ReO3-type O3W, +1.5% biaxial strain in the (001) plane, other dimensions held; DFT-PBEsol; energy relative to the unstrained cell 12.70 meV/atom; mean in-plane stress, positive in tension 9.529 GPa